| crystal | space group | theory | result |
|---|---|---|---|
| ZnMnTeSe | R3m | r2SCAN+rVV10 | hole mass (in the ab plane) 0.42 m_e; hole mass (along c) 3.5 m_e |
| orthorhombic magnesium selenate (MgSeO₄) | Cmce, #64 | DFT (r2SCAN) | hole mass (along a) 2.2 m_e; hole mass (along c) 4.0 m_e; hole mass (along b) 18 m_e |
| Rb3TlS3 | C2/m | r2SCAN+rVV10 | hole mass (along [101]) 1.8 m_e; hole mass (along b) 11 m_e; hole mass (at 9° from [10−1]) 23 m_e |
| monoclinic MnPbRbBr₅ | C2/c, #15 | r2SCAN+U+rVV10 | hole mass (at 3° from c) 0.68 m_e; hole mass (along b) 8.7 m_e; hole mass (at 3° from the normal to the bc plane) 11 m_e |
| BaSrCu2S2F2 | P4mm | DFT (r2SCAN) | hole mass (in the ab plane) 0.90 m_e |
| triclinic AuPtF₆ | P-1, #2 | DFT (r2SCAN) | hole mass (at 21° from [011]) 2.8 m_e; hole mass (at 13° from a) 5.5 m_e; hole mass (at 10° from [01−1]) 15 m_e |
| rhombohedral RhYCa₃O₆ | R-3c, #167 | DFT (r2SCAN) | hole mass (in the ab plane) 3.8 m_e; hole mass (along c) 4.7 m_e |
| AgMn2InSe4 | I-42m | r2SCAN+rVV10 | hole mass (in the ab plane) 3.7 m_e; hole mass (along c) 2.0 m_e |
| monoclinic trimanganese bis(orthophosphate) (Mn₃(PO₄)₂) | P2₁/c, #14 | r2SCAN+U | hole mass (along b) 1.2 m_e; hole mass (normal to the ab plane) 21 m_e |
| triclinic AuAg₂TlF₈ | P-1, #2 | DFT (r2SCAN) | hole mass (at 3° from a) 5.5 m_e; hole mass (at 23° from [011]) 12 m_e |
| triclinic Fe₂₂Ca₂O₃₃ | P1, #1 | r2SCAN+U | hole mass (at 4° from [1−10]) 4.7 m_e |
| Cs4CrS4 | P42/nmc | r2SCAN+rVV10 | hole mass (in the ab plane) 6.0 m_e; hole mass (along c) 8.4 m_e |